Simulation summary

HSE12 predicts that PbSnIn₈ (C2/m) has a density of states within about 0.4 eV of the Fermi energy of 0.399 states/eV per atom and a mixing enthalpy with respect to C2/m In₄Sn and C2/m In₄Pb of 0.803 meV/atom. MS2 predicts that Pb₂Sn₄SiC (I-4) has a density of states within about 0.4 eV of the Fermi energy of 0.195 states/eV per atom.